Computed values

compound  space group  functional  density of states at the Fermi level [per eV per atom]
SrScPt2Cu  I-4m2, No. 119  r2SCAN  0.51
Ta2Ru5CuB2  P4/mbm, No. 127  r2SCAN  0.62
SmNiZn  P-62m, No. 189  r2SCAN  0.67
Ni4Pt15Cu  P4/mmm, No. 123  r2SCAN  1.20